First-principles data

With r²SCAN-D4//ωB97X-D3(BJ), we obtain for the gas-phase ion-pair formation e⁻ + Cr(CO)5(SMe2) → Cr(CO)5⁻ + Me2S⁺ + e⁻ (remark: not checked against measurements) a thermochemical onset at 0 K of 7.45 eV. With B2GP-PLYP-D3(BJ)//ωB97X-D3(BJ), we obtain for the gas-phase dissociative ionization e⁻ + Te(NH2)(NHtBu) → Te(NH2) + NHtBu⁺ (rearranged) + 2 e⁻ (remark: not checked against measurements) a thermochemical onset at 0 K of 7.07 eV. Calculations on the gas-phase dissociative ionization e⁻ + La(NH2)(NMe2)2 → La(NMe2)2 + NH2⁺ + 2 e⁻ with ωB97M-V//ωB97X-D3(BJ) (remark: not checked against measurements) yield a thermochemical onset at 0 K of 15.17 eV. With r²SCAN-D4//ωB97X-D3(BJ), we obtain for the gas-phase dissociative ionization e⁻ + BMe2(acac) → BMe2⁺ + acac + 2 e⁻ (acac: acetylacetonato) (remark: not checked against measurements) a thermochemical onset at 0 K of 11.48 eV. Calculations on the gas-phase dissociative ionization e⁻ + RhCp(CO)(NCMe) → RhCp(NCMe)⁺ (rearranged) + CO + 2 e⁻ (NCMe: acetonitrile) with r²SCAN-D4//ωB97X-D3(BJ) (remark: not checked against measurements) yield a thermochemical onset at 0 K of 8.11 eV. Calculations on the gas-phase dissociative ionization e⁻ + P(OH)(OiPr)2 → P(OiPr)2⁺ + OH + 2 e⁻ with PBE0-D3(BJ)//ωB97X-D3(BJ) (remark: not checked against measurements) yield a thermochemical onset at 0 K of 10.41 eV. With ωB97M-V//ωB97X-D3(BJ), we obtain for the gas-phase dissociative electron attachment e⁻ + GaMe2(hmds) → GaMe2⁻ + hmds (hmds: bis(trimethylsilyl)amido) (remark: not checked against measurements) a thermochemical onset at 0 K of 3.17 eV. With B2GP-PLYP-D3(BJ)//ωB97X-D3(BJ), we obtain for the gas-phase ion-pair formation e⁻ + YCl2(NEt2) → YCl(NEt2)⁺ (rearranged) + Cl⁻ + e⁻ (remark: not checked against measurements) a thermochemical onset at 0 K of 7.37 eV. With PBE0-D3(BJ)//ωB97X-D3(BJ), we obtain for the gas-phase dissociative ionization e⁻ + Mn(EtCp)(OH) → Mn(OH) + EtCp⁺ + 2 e⁻ (remark: not checked against measurements; a ground state's spin is unsure) a thermochemical onset at 0 K of 10.92 eV. Calculations on the gas-phase ion-pair formation e⁻ + IrCp(vtms) → IrCp⁻ + SiMe3(vinyl)⁺ + e⁻ (vtms: vinyltrimethylsilane) with ωB97M-V//ωB97X-D3(BJ) (remark: not checked against measurements) yield a thermochemical onset at 0 K of 11.39 eV. With B2GP-PLYP-D3(BJ)//ωB97X-D3(BJ), we obtain for gas-phase electron-impact dissociative ionization of WOCl4·THF to WOCl4⁺ + neutral THF, with 2 electrons outgoing (thf: tetrahydrofuran) (remark: not checked against measurements) a thermochemical onset at 0 K of 11.33 eV. With B2GP-PLYP-D3(BJ)//ωB97X-D3(BJ), we obtain for the gas-phase ion-pair formation e⁻ + Cu(nacnac)(NCMe) → Cu(NCMe)⁻ (as loosely held pieces) + nacnac⁺ (rearranged) + e⁻ (NCMe: acetonitrile, nacnac: N,N'-dimethyl-2,4-pentanediiminato) (remark: not checked against measurements) a thermochemical onset at 0 K of 7.63 eV.